{"formula": "bare cubic TaN(100), distorted", "case": "N atom (bonded to 2 C and Si, and to Ta of the surface; one of 2 alike) of intact adsorbed SiH(NMe2)3, coverage 0.65 per nm²", "xc": "r²SCAN ΔSCF on r²SCAN+rVV10 geometries", "remark": "not checked against measurements; the thin slab distorts; the surface is metastable, as it has a lower form; the slab is probably too thin, so it may be 0.4 eV off; the hole is probably overscreened in this small cell", "core-level N 1s binding-energy shift (relative to N bonded to 2 C and Si in gaseous SiH(NMe2)3, after adding the adsorbate-free surface's work function) [eV]": -0.93, "final-state (screening) part of the N 1s shift (relative to N bonded to 2 C and Si in gaseous SiH(NMe2)3, after adding the adsorbate-free surface's work function) [eV]": -2.36}
{"formula": "β-Si3N4(0001) with NH2 and NH coverages of 6.0 and 6.0 nm⁻²", "case": "band of the antisymmetric Si-N stretch of NH2 bonded to two Si (one mode per cell) at the reacting site after the step N-MoCl4* + NH3 → N-MoCl3(NH2)* + HCl (earlier: MoCl5 binds at N-H and loses Cl as HCl; one surface proton had also moved), supercell cross-section 1.5 nm²", "xc": "GGA-PBEsol", "remark": "the product may have lower forms", "mean length of the stretching bonds [Å]": 1.817}
{"formula": "cubic TeZn", "case": "substitutional Mn on the Zn site", "xc": "r²SCAN+rVV10", "distance from the Mn atom to its nearest neighbour, Te (charge 0) [Å]": 2.70, "displacement of the Mn atom from the lattice site (charge 0) [Å]": 0.03}
{"formula": "Ge–Te bond oxidation in GeH2(OH)-TeGeH3 (GeTe cluster model) by aqueous Br2", "case": "multistep oxidation in 1 M etchant with 3 extra explicit solvent waters", "xc": "ωB97M-V/C-PCM//B3LYP-D4", "remark": "this method missed its lab check", "Gibbs energy barrier at 25 °C (largest rise from the reactants or any minimum reached first) [kJ/mol]": 35.2, "log10 of the Eyring rate per bond in s⁻¹ (25 °C, 1 mol/L of etchant)": 6.6}
{"formula": "wurtzite AlN", "case": "Si–Si complex (Si(Al)–Si(Al)), charge 0, atom: Si with 4 N at 1.71 to 1.80 Å, part of the defect", "xc": "HSE06 ΔSCF on r²SCAN geometries", "remark": "such values missed their lab check; the frozen core may make Si's shifts 10 to 20% too large", "core-level Si 2p binding-energy shift (relative to Si on Al's site at charge +1) [eV]": -0.88}
{"formula": "TiN(111)/orthorhombic Hf0.5Zr0.5O2/TiN(111) stack with 5.6 additional O atoms per nm²", "case": "O atom (bonded to 2 Hf at 2.11 to 2.33 Å, 1 Zr at 2.21 Å and 1 La at 2.36 Å; bonded to the added La; 4.1 Å into the orthorhombic Hf0.5Zr0.5O2 from the electrode's outer plane that the polarization points away from) at La on Zr's site (2.9 Å into the orthorhombic Hf0.5Zr0.5O2 from the electrode's outer plane that the polarization points away from) in a stack", "xc": "r²SCAN ΔSCF", "remark": "atoms' shifts narrowly missed their lab check; one small model of the interface; the oxide has a head-to-head domain wall; the shift's zero is unsure by a few tenths of an eV", "core-level O 1s binding-energy shift (relative to the mean line 3 to 5.5 Å from the metal in the orthorhombic Hf0.5Zr0.5O2 without the defect) [eV]": -0.45}
{"formula": "hexagonal Si3Ti5", "sg": "P63/mcm, hexagonal", "case": "In diffusing by the vacancy mechanism, on the Ti sublattice, in a pair with one Ti vacancy", "xc": "optB86b-vdW on r²SCAN geometries", "remark": "the same calculation in r2SCAN missed its lab check; an upper bound", "activation energy of diffusion at a fixed vacancy concentration [eV]": 2.35}
{"formula": "wurtzite Al0.75Sc0.25N with Zn on 8.33% of the cation sites and Hf on 8.33% of the cation sites", "case": "stress-free, one quasi-random Al28Sc12Hf4Zn4N48 cell, uniform polarization reversal through the layered hexagonal structure", "xc": "r²SCAN+rVV10", "remark": "not checked against measurements", "switching barrier [meV per formula unit]": 77.8, "energy of the reversed state relative to the start, with the dopants left in place [meV per formula unit]": 5.7, "spontaneous polarization (half the charge switched along c) [μC/cm²]": 108.5}